First-principles data

When wurtzite ZnSe (P63mc) (+2% biaxial strain in the (11-20) plane, other dimensions held) is calculated with DFT-r2SCAN, the nearest-neighbor distance averaged over all atoms is 2.480 angstrom, the distance from selenium to the closest atom in its first coordination shell is 2.480 angstrom and the maximum distance from Se to its first-shell neighbors is 2.497 angstrom.